First-principles data

According to PBEsol, ZrN in P63/mmc has a ΔH$_{f}$ of -1.60 eV atom⁻¹. In experiments on ZrN (cubic, Fm-3m), the formation enthalpy is -366 kJ/mol.
According to PBE, Cd3ZnS2TeSe in Pm (1 + 1 superlattice) has a ΔH$_{f}$ of -0.59 eV atom⁻¹.
At the PBEsol level, MnSnNP in P3m1 shows a ΔH$_{f}$ of 0.04 eV atom⁻¹.
According to LDA, Hf$_{3}$CN in R-3, No. 148 has a ΔH$_{f}$ of -1.26 eV atom⁻¹.
At the PBE level, L21 VFe$_{2}$Al (remark: doubtful: it includes the strain energy of another functional's geometry) shows a ΔH$_{f}$ of -0.41 eV atom⁻¹.
According to PBEsol, PdRuCo$_{8}$ in P2/c, No. 13 ((2,2) superlattice) has a ΔH$_{f}$ of 0.12 eV atom⁻¹.
According to SevenNet-l3i5+D3(BJ) (machine-learned potential), smithsonite (ZnCO$_{3}$) has a ΔH$_{f}$ of -1.45 eV atom⁻¹. When ZnCO3 (R-3c) is measured, the formation enthalpy is -812.78 kJ/mol (smithsonite, 298 K).
According to PBE+D3(BJ), HfTiSe$_{2}$Te$_{2}$ in P3m1, No. 156 has a ΔH$_{f}$ of -0.98 eV atom⁻¹.
According to rSCAN, ordered W0.5Mo0.5PAs in Cm has a ΔH$_{f}$ of -0.30 eV atom⁻¹.
According to MACE-MPA-0 (machine-learned potential), Mn$_{3}$Fe$_{3}$SnGe in P3m1, No. 156 ((2,2) superlattice) has a ΔH$_{f}$ of 0.03 eV atom⁻¹.
According to r2SCAN, CdHg$_{2}$Zn$_{3}$Se$_{3}$S$_{3}$ in Cm, No. 8 ((2,2) superlattice) has a ΔH$_{f}$ of -0.61 eV atom⁻¹.
At the SevenNet-l3i5 (machine-learned potential) level, Zn$_{4}$S$_{2}$TeSe in P-4m2, No. 115 ((1,1) superlattice) shows a ΔH$_{f}$ of -0.67 eV atom⁻¹.